BaGaH5 [Pmn21], (001) surface by r²SCAN => surface energy γ 0.16 J/m^2
LaHf3N4 [R-3m] by r²SCAN => magnetic moment 0.00 Bohr magnetons per atom
Li4ScF7 [F-43m], ion: Li, by: vacancy, directions: 1 by r²SCAN (on a learned potential's structures, which DFT didn't relax again where its forces were small, with any size correction from that potential's own relaxations) => E_m(V_Li) along the lowest-barrier path 0.64 eV
Rh5AgZn6 [Immm] by r²SCAN => mass per unit volume 10.35 g/cm3, E_hull (compound itself excluded from the hull) -4 meV per atom, cohesive energy per atom 3.66 eV per atom, N(E_F) 0.38 per eV per atom